1. Fe₅B₃ (space group I4/mcm): r²SCAN magnetization M 1.5 μ_B/atom
2. Hf2TiN (space group Immm), interstitial Cu: r²SCAN binding energy Eb of one inserted Cu atom -2.32 eV, ΔV_rel(Cu_i) 14.0 Å3, Cu-induced change in net cell magnetic moment (one atom added) 0.00 μ_B
3. SrGeO₃ (space group P2₁/c): r²SCAN magnetization M 0.0 μ_B/atom
4. NiP (space group Pbca): r²SCAN bulk modulus B 163 GPa